First-principles data

[rev-vdW-DF2] Al(N(CH3)2) adsorbed on W(110): shortest bond from adsorbate Al to surface W = 2.52 Å, shortest bond from adsorbate N to surface W = 2.35 Å, Al-N bond length within the adsorbate = 1.90 Å, C-N bond length within the adsorbate = 1.48 Å